Q: What does r2SCAN give for the Pd-Al-Sn compound Pd8Al2Sn (Immm, #71)?
A: The ε_2^inter(3 eV) is 8.8 and the ε_2^inter(5 eV) is 5.0.

Task: estimate the r2SCAN+rVV10 result for K4CeSm3S8 (R-3m).
Answer: μ_Ce (excl. Sm 4f moments) 0.99 μB

Task: estimate the r2SCAN result for the Hf-Pd-Ag compound Hf8Pd3Ag (P4/mmm, #123).
Answer: Hf–Pd nearest-neighbor distance 2.87 Å and Hf–Ag nearest-neighbor distance 3.00 Å

Task: estimate the r2SCAN result for the Co-Pd compound Co2Pd (I4/mmm, #139).
Answer: ε_2^inter(3 eV) 14 and ε_2^inter(5 eV) 4.9

Q: What does r2SCAN+rVV10 give for C26H26Cd2N4O10 (P-1, #2)?
A: The calculated smallest direct gap is 3.55 eV.

Task: estimate the r2SCAN+U+rVV10 result for the potassium sodium vanadium bromide KNa2VBr6 (R3, #146).
Answer: energy above the ground-state hull 49 meV per atom and density ρ 3.43 g/cc

Task: estimate the r2SCAN result for Gd2CrN2H2 (I4/mmm).
Answer: Cr–H nearest-neighbor distance 1.78 Å, Cr–N nearest-neighbor distance 2.06 Å and Gd–N nearest-neighbor distance 2.32 Å

Q: What does HSE06 give for RuSbO4 (P2_1/c, #14)?
A: The calculated smallest direct gap is 2.12 eV.

Task: estimate the r2SCAN result for the Hf-V-Ga compound HfVGa (I4/mmm, #139).
Answer: ΔH_f -0.42 eV atom⁻¹

Task: estimate the r2SCAN+U result for the lithium lead nickel oxide Li4PbNiO6 (C2, #5).
Answer: average electron effective mass 1.70 m₀

Task: estimate the r2SCAN+rVV10 result for the indium antimonide In3Sb (Pmmm, #47).
Answer: ε_2^inter(0.5 eV) 69, ε_2^inter(0.75 eV) 99, ε_2^inter(1 eV) 109, ε_2^inter(1.25 eV) 79, ε_2^inter(1.5 eV) 49 and ε_2^inter(2 eV) 26

Task: estimate the r2SCAN result for the molybdenum iron boride Mo4FeB3 (I4/mcm, #140).
Answer: atomic volume 11.1 Å3/atom

Task: estimate the r2SCAN+U result for the thallium plutonium chloride TlPu2Cl6 (C2/m, #12).
Answer: energy separation between the spin-up and spin-down valence band maxima 3.51 eV and opposite-spin conduction band edge above the CBM 1.50 eV

Q: What does r2SCAN+rVV10 shifted to the HSE06 gap give for the sodium silver mercury bromide NaAgHgBr4 (Imma, #74)?
A: The RI (long-wavelength limit) is 2.06, the electronic dielectric constant is 4.26, the refractive index at 589 nm is 2.24, the birefringence in the long-wavelength limit is 0.087, the Δn(589 nm) is 0.148 and the photon energy at which the direct absorption coefficient reaches 1 μm⁻¹ is 2.38 eV.

Q: What does r2SCAN give for PbMg(CO3)2 (R-3, #148)?
A: The Bader volume averaged over Pb sites is 21.0 Å^3, the Bader volume averaged over Mg sites is 4.6 Å^3, the Bader volume averaged over C sites is 3.1 Å^3 and the Bader volume averaged over O sites is 14.1 Å^3.

Task: estimate the r2SCAN result for KNiIO6 (P312).
Answer: principal EFG component V_zz at the O site -14.1 ×10²¹ V/m², oxygen electric field gradient (EFG) asymmetry parameter 0.71, magnitude of the O quadrupole coupling constant 8.73 MHz and highest NQR transition frequency for O 2.42 MHz